First-principles data

ordered Sc2Se0.5Te2.5 (C2/m, No. 12) by DFT (PBEsol) (remark: doubtful: it relaxed to a cell whose proportions differ from the given one's by over 8%) → density of states within about 0.4 eV of the Fermi level 0.275 states/eV per atom